Simulation summary

crystal, space group, system, theory, remark, result
IrAl, Pm-3m, "freestanding 0.64-nm-thick (110)-oriented thin film, slab of 3 atomic layers, ordered N adlayer (7.9 atoms/nm²) on the top surface, 300 K, transport along [001]", PBEsol on rescaled r2SCAN geometries, not checked against measurements, ballistic conductance per width 7.96 G₀/nm; ballistic conductance per cross-sectional area 0.972 ×10¹⁵ S/m²; ratio to the bulk's ballistic conductance per area 2.84; ratio to the bulk's conductivity (at the same constant relaxation time) 1.97; ratio to the clean film's ballistic conductance (along the same crystal direction) 0.899
Rh, Fm-3m, "freestanding 0.66-nm-thick (111)-oriented thin film, slab of 3 atomic layers, ordered O adlayer (8 atoms/nm²) on the top surface, 300 K, transport along [1-21]", r2SCAN, "not checked against measurements; magnetic here, unlike the bulk, perhaps spuriously; functionals differ widely on its moments", ballistic conductance per width (Fermi level shifted by -0.2 eV) 13.5 G₀/nm; ballistic conductance per width (Fermi level shifted by -0.1 eV) 13.3 G₀/nm; ballistic conductance per width (Fermi level shifted by +0.1 eV) 12.1 G₀/nm; ballistic conductance per width (Fermi level shifted by +0.2 eV) 11.6 G₀/nm
TaN, P-6m2, "freestanding 2.16-nm-thick (0001)-oriented thin film, 15 atomic layers thick, Ta-terminated top and bottom, current in the [1-100] direction at 300 K", PBEsol + non-self-consistent spin-orbit coupling on rescaled r2SCAN geometries, not checked against measurements; functionals differ widely on its moments, ballistic conductance per width (Fermi level shifted by -0.2 eV) 10.5 G₀/nm; ballistic conductance per width (Fermi level shifted by -0.1 eV) 9.52 G₀/nm; ballistic conductance per width (Fermi level shifted by +0.1 eV) 6.84 G₀/nm; ballistic conductance per width (Fermi level shifted by +0.2 eV) 5.69 G₀/nm
Ir, Fm-3m, "free-standing 1.77 nm thick (110) film, 13 atomic layers, 300 K, current along [001]", r2SCAN, not checked against measurements, ballistic conductance per width (Fermi level shifted by -0.2 eV) 27.7 G₀/nm; ballistic conductance per width (Fermi level shifted by -0.1 eV) 26.5 G₀/nm; ballistic conductance per width (Fermi level shifted by +0.1 eV) 28.7 G₀/nm; ballistic conductance per width (Fermi level shifted by +0.2 eV) 29.5 G₀/nm
Cu, Fm-3m, "freestanding 0.41-nm-thick (111)-oriented thin film, conduction along [1-21] at 300 K, 2 atomic planes thick", RPBE on rescaled r2SCAN geometries, not checked against measurements, ballistic conductance per width (Fermi level shifted by -0.2 eV) 5.67 G₀/nm; ballistic conductance per width (Fermi level shifted by -0.1 eV) 6.18 G₀/nm; ballistic conductance per width (Fermi level shifted by +0.1 eV) 6.41 G₀/nm; ballistic conductance per width (Fermi level shifted by +0.2 eV) 6.48 G₀/nm
Ta, Im-3m, "freestanding 2.34-nm-thick (110)-oriented thin film, conduction along [1-1-1] at 300 K, 10 atomic planes thick", PBEsol on rescaled r2SCAN geometries, not checked against measurements, ballistic conductance per width (Fermi level shifted by -0.2 eV) 47.0 G₀/nm; ballistic conductance per width (Fermi level shifted by -0.1 eV) 45.6 G₀/nm; ballistic conductance per width (Fermi level shifted by +0.1 eV) 40.2 G₀/nm; ballistic conductance per width (Fermi level shifted by +0.2 eV) 38.7 G₀/nm
TiSi₂, Fddd, "freestanding 0.85-nm-thick (001)-oriented thin film, a < b < c setting, 4 atomic planes, 300 K, I ∥ [1-10]", r2SCAN, not checked against measurements, ballistic conductance per width (Fermi level shifted by -0.2 eV) 6.07 G₀/nm; ballistic conductance per width (Fermi level shifted by -0.1 eV) 6.56 G₀/nm; ballistic conductance per width (Fermi level shifted by +0.1 eV) 7.66 G₀/nm; ballistic conductance per width (Fermi level shifted by +0.2 eV) 7.98 G₀/nm
Ru, P6₃/mmc, "freestanding 0.95-nm-thick (11-20)-oriented thin film, conduction along [1-100] at 300 K, 7 atomic planes thick", r2SCAN, "not checked against measurements; magnetic here, unlike the bulk, perhaps spuriously; functionals differ widely on its moments", ballistic conductance per width (Fermi level shifted by -0.2 eV) 8.05 G₀/nm; ballistic conductance per width (Fermi level shifted by -0.1 eV) 8.94 G₀/nm; ballistic conductance per width (Fermi level shifted by +0.1 eV) 10.8 G₀/nm; ballistic conductance per width (Fermi level shifted by +0.2 eV) 11.3 G₀/nm